DFT results

According to r2SCAN+rVV10, the etch step (*O)3SiF + HF(g) + H2O(g) → (*O)2SiF2 + *OH + H2O(g) (HF breaking the Si-O back bond, with H2O as the proton's relay; biaxially strained by -2%) on SiO₂(101) surface in the α-cristobalite phase with a silanol number of 4.9 OH/nm² (single silanols) (1.57 nm² cell) has a Si–F distance of the newly created bond at the product geometry of 1.58 Å and an O–H distance of the newly created bond at the product geometry of 0.97 Å.